| Crystal | Case | Functional | Remark | Result |
|---|---|---|---|---|
| interstitial oxygen in amorphous indium gallium zinc oxide (In:Ga:Zn = 4:2:3) | at a site where it rests at charge 0 as a peroxide ion, with O bonded to Zn at 1.91 Å, Zn at 2.05 Å, and O bonded to In at 2.13 Å, In at 2.28 Å, In at 2.52 Å | DD-PBE0 | a learned potential made the glass; not checked against measurements, and a related check on crystals missed; a single hole may be bound too weakly; one site in one model | effective U parameter (correlation energy) -1.58 eV |
| Ti-substituted Pca2₁ HfO₂, 9.38% of cation sites | fully relaxed, single Hf₂₉Ti₃O₆₄ SQS | DFT (LDA) | not checked against measurements | average high-frequency dielectric constant ε_∞ 5.39 |
| underdense amorphous InGaZnO₄ of density 5.24 g/cm³ | O atom (bonded to 2 In and 1 Zn; to 2 In, 1 Ga and 1 Zn without the defect; 3.53 Å from the defect) at an O vacancy holding two H (charge +2; as one H on metal and a hydroxyl; the missing O was bonded to 2 In and 2 Zn; nearest metals Zn at 1.9 Å, Zn at 2.0 Å, In at 2.3 Å, In at 2.7 Å and Ga at 3.5 Å) | LAK on r2SCAN geometries | such values missed their lab check; a learned potential made the glass | NQCC C_Q for ¹⁷O 4.42 MHz |
| Br-covered Nb(110) (0.8 Br atoms per nm² on the terrace) | etch step *NbBr3 + *Br → NbBr4(g) (the Nb is an adatom, and takes Br from the terrace), simulation cell with a 1.23 nm² cross-section parallel to the surface | r2SCAN+rVV10 | the open-shell product is less sure | ZPE correction to ΔE_r to the separated products -0.02 eV |